Simulation summary

formula & space group & method & remark & energy relative to the composition-weighted average of Bi2Te3 and Sb2Te3 in their R-3m forms [meV per atom] \\
\hline
BiSbTe3 & P2/m & HSE06 & doubtful: it includes the strain energy of another functional's geometry & 1.084 \\